Computed values

| formula | space group | system | functional | remark | result |
|---|---|---|---|---|---|
| In2Ga4PAs5 | Cm | neutral As vacancy (site 3 of 5), 36-atom cell | r²SCAN | doubtful | net spin moment of the cell 0.452 μB; largest spin moment on one atom 0.047 μB |
| intermetallic ZrCo₄Cu | F4̄3m | Cd_Cu, 1 in 4 | r²SCAN | - | lattice constant a 6.780 Å; mean distance from the doped site to its 16 nearest neighbours 2.889 Å; change in volume per atom 2.004 % |
| B2 VRu | Pm-3m | - | LDA | - | density of states within about 0.4 eV of the Fermi level 1.631 states/eV per atom |
| M-YTaO₄ | C2/c | H_O (3-fold site), 1 in 16 | HSE06 | - | lattice constant a 6.891 Å; lattice constant b 10.92 Å; lattice constant c 5.060 Å; mean distance from the doped site to its nearest neighbour 1.889 Å; change in volume per atom -0.383 % |
| intermetallic Co₇Ni₂(101̄0) | P3̄1m | 11.0 Å film | EAM (force field) | - | surface energy 3.18 J/m2 |
| Pd₃AuP₈ (palladium gold phosphide) | R3̄ | neutral V_P (next to 1 Au, 1 P and 2 Pd), 24-atom cell | r²SCAN | - | density of states within about 0.4 eV of the Fermi level 0.283 states/eV per atom |
| intermetallic BaAgIn₆ | P4/mmm | Pt_Ag, 1 in 4 | BLYP | - | density of states within about 0.4 eV of the Fermi level 0.351 states/eV per atom |
| La2Pt2Pd4B | I4/mmm | neutral N interstitial, 36-atom cell, from the pure elements | MS-PBEl | doubtful: it includes the strain energy of another functional's geometry | formation energy 0.34 eV |
| CoCrP2 | P21/m | (001) surface, 17.3 Å film | HSE03 | - | calculated band gap 0.00 eV |
| intermetallic Pt₃Ni | P6̄m2 | neutral V_Ni, 36-atom cell | r²SCAN | - | mean outward shift of the defect site's first shell of neighbours -0.025 Å; largest shift of a host atom 0.034 Å |
| intermetallic WMoIrAg(010) | Pmm2 | 6.7 Å film | GGA-PBEsol | - | density of states within about 0.2 eV of the Fermi level 0.731 states/eV per atom |
| V₂IrC (vanadium iridium carbide) | P6₃/mmc | (112̄0) slab, 4.2 Å film | GGA-PBEsol | - | work function 4.49 eV |
| intermetallic FePdNi₆ | P6̄m2 | neutral V_Ni (site 2 of 2), 24-atom cell | LDA | - | density of states within about 0.4 eV of the Fermi level 1.315 states/eV per atom; spin polarisation near the Fermi level -53.52 %; net spin moment of the cell 19.48 μB; largest spin moment on one atom 2.808 μB |
| Pt2GeSn | Pmmn | (100) surface, 6.0 Å film | HSE06 | - | density of states within about 0.2 eV of the Fermi level 0.291 states/eV per atom |
| intermetallic Pt₇Cu₅ | C2 | - | GGA-PBEsol | - | density of states within about 0.4 eV of the Fermi level 0.913 states/eV per atom |
| Mn₂Co₂₁B₆ (manganese cobalt boride) | Fm3̄m | Ga_B, 1 in 6 | r2SCAN+rVV10 | doubtful: it includes the strain energy of another functional's geometry | substitution energy 2.40 eV |